DFT results

amorphous InGaZnO₄, Ga atom (bonded to 4 O; 2.89 Å from the defect) at interstitial H (charge -1; as a hydroxyl; nearest metals Ga at 2.4 Å, Ga at 2.5 Å, Zn at 2.8 Å, Ga at 2.9 Å and Ga at 3.1 Å) / LAK on r2SCAN geometries (remark: such values missed their lab check; a learned potential made the glass; metals trap two of the electrons, and in HSE06 such forms are almost never as stable as charge +1) / ⁷¹Ga quadrupolar coupling constant C_Q: 15.5 MHz
non-crystalline In–Ga–Zn oxide with [In]:[Ga]:[Zn] = 1:1:4, Ga atom (bonded to 4 O; 3.80 Å from the defect) at interstitial H (charge -1; as a hydroxyl; nearest metals Zn at 2.5 Å, Zn at 2.6 Å, In at 2.7 Å, In at 2.8 Å and Zn at 2.9 Å) / HSE06 on r2SCAN geometries (remark: such values missed their lab check; a learned potential made the glass; it may ionize in a larger cell; metals trap two of the electrons, and in HSE06 such forms are almost never as stable as charge +1) / ⁷¹Ga quadrupolar coupling constant C_Q: 15.5 MHz
amorphous Ga₂O₃, Ga atom (neighbours O at 1.76, 1.85 and 1.90 Å; H at 1.56 Å; nearest metal Ga at 3.10 Å; 1.56 Å from the defect) at an O vacancy holding two H (charge +2; as one H on metal and a hydroxyl; the missing O was bonded to 4 Ga; nearest metals Ga at 1.8 Å, Ga at 2.1 Å, Ga at 2.2 Å, Ga at 2.4 Å and Ga at 3.3 Å) / HSE06 on r2SCAN geometries (remark: such values missed their lab check; a learned potential made the glass) / ⁷¹Ga quadrupolar coupling constant C_Q: -29.0 MHz / EFG asymmetry parameter η: 0.28
amorphous In-Ga-Zn oxide (In:Ga:Zn = 3:1:2), Ga atom (bonded to 4 O at 1.79 to 1.95 Å), defect-free, quenched sample 4 / r2SCAN (remark: such values missed their lab check; a learned potential made the glass) / ⁷¹Ga quadrupolar coupling constant C_Q: 24.2 MHz / EFG asymmetry parameter η: 0.59
non-crystalline In–Ga–Zn oxide with [In]:[Ga]:[Zn] = 1:3:2, Ga atom (bonded to 4 O; 3.33 Å from the defect) at interstitial H (charge +1; as a hydroxyl; nearest metals Ga at 2.3 Å, Zn at 2.4 Å, Zn at 2.7 Å, Zn at 2.7 Å and Ga at 3.2 Å) / LAK on r2SCAN geometries (remark: such values missed their lab check; a learned potential made the glass; the sign means little, as η is near 1) / ⁷¹Ga quadrupolar coupling constant C_Q: -16.5 MHz
non-crystalline In–Ga–Zn oxide with [In]:[Ga]:[Zn] = 2:2:1, Ga atom (bonded to 5 O at 1.87 to 1.97 Å), no defects, quench #6 / HSE06 on r2SCAN geometries (remark: such values missed their lab check; a learned potential made the glass) / ⁷¹Ga quadrupolar coupling constant C_Q: 16.9 MHz
non-crystalline In–Ga–Zn oxide with [In]:[Ga]:[Zn] = 1:1:2, Ga atom (bonded to 4 O; 3.96 Å from the defect) (the higher in coupling of 2 such) at an O vacancy holding two H (charge 0; as two H on metals; the missing O was bonded to 3 In and 1 Zn; nearest metals In at 2.1 Å, Zn at 2.3 Å, In at 2.5 Å, In at 2.6 Å and Zn at 3.4 Å) / HSE06 on r2SCAN geometries (remark: such values missed their lab check; a learned potential made the glass; includes a lasting rearrangement of the glass) / ⁷¹Ga quadrupolar coupling constant C_Q: -14.2 MHz
amorphous indium-gallium oxide (1:2 In:Ga), Ga atom (bonded to 5 O at 1.89 to 1.99 Å), no defects, quench #1 / LAK on r2SCAN geometries (remark: such values missed their lab check; a learned potential made the glass) / ⁷¹Ga quadrupolar coupling constant C_Q: 20.2 MHz
amorphous gallium-zinc oxide (1:1 Ga:Zn), Ga atom (bonded to 4 O at 1.83 to 1.86 Å), no defects, quench #2 / LAK on r2SCAN geometries (remark: such values missed their lab check; a learned potential made the glass; the sign means little, as η is near 1) / ⁷¹Ga quadrupolar coupling constant C_Q: 12.5 MHz
amorphous indium-gallium oxide (1:1 In:Ga), Ga atom (neighbours O at 1.89, 1.93, 1.95, 2.07 and 2.31 Å; H at 1.70 Å; nearest metal In at 3.21 Å; 1.7 Å from the defect) at interstitial H (charge -1; as H on metal; nearest metals Ga at 1.7 Å, In at 2.0 Å, Ga at 2.7 Å, In at 3.3 Å and In at 3.3 Å) / HSE06 on r2SCAN geometries (remark: such values missed their lab check; a learned potential made the glass; usually not the lowest form at this charge; the sign means little, as η is near 1) / ⁷¹Ga quadrupolar coupling constant C_Q: -18.0 MHz / EFG asymmetry parameter η: 0.93
amorphous In-Ga-Zn oxide (In:Ga:Zn = 4:1:1), Ga atom (bonded to 5 O; 3.79 Å from the defect) at an O vacancy holding one H (charge -1; as H on metal; the missing O was bonded to 2 In and 1 Ga; nearest metals In at 1.7 Å, In at 1.8 Å, In at 2.1 Å, In at 3.0 Å and In at 3.6 Å) / HSE06 on r2SCAN geometries (remark: such values missed their lab check; a learned potential made the glass; it may ionize in a larger cell; metals trap two of the electrons, and in HSE06 such forms are almost never as stable as charge +1) / ⁷¹Ga quadrupolar coupling constant C_Q: -6.8 MHz
amorphous indium-gallium oxide (1:5 In:Ga), Ga atom (bonded to 4 O; 3.85 Å from the defect) at an O vacancy (charge 0; the missing O was bonded to 3 Ga; nearest metals Ga at 1.5 Å, Ga at 1.6 Å, Ga at 2.3 Å, In at 3.1 Å and Ga at 3.4 Å) / LAK on r2SCAN geometries (remark: such values missed their lab check; a learned potential made the glass) / ⁷¹Ga quadrupolar coupling constant C_Q: 19.3 MHz
non-crystalline In–Ga–Zn oxide with [In]:[Ga]:[Zn] = 4:2:3, Ga atom (bonded to 5 O; 2.76 Å from the defect) at interstitial H (charge +1; as a hydroxyl; nearest metals Ga at 2.4 Å, In at 2.7 Å, Ga at 2.8 Å, In at 2.8 Å and In at 2.8 Å) / LAK on r2SCAN geometries (remark: such values missed their lab check; a learned potential made the glass) / ⁷¹Ga quadrupolar coupling constant C_Q: -21.2 MHz
amorphous indium-gallium oxide (3:1 In:Ga), Ga atom (neighbours O at 1.80, 1.83, 1.86 and 2.10 Å; nearest metal In at 2.92 Å; 3.09 Å from the defect) at an O vacancy (charge +2; the missing O was bonded to 2 In and 1 Ga; nearest metals In at 2.5 Å, In at 2.6 Å, Ga at 2.9 Å, Ga at 3.1 Å and In at 3.5 Å) / LAK on r2SCAN geometries (remark: such values missed their lab check; a learned potential made the glass) / ⁷¹Ga quadrupolar coupling constant C_Q: 30.7 MHz / EFG asymmetry parameter η: 0.51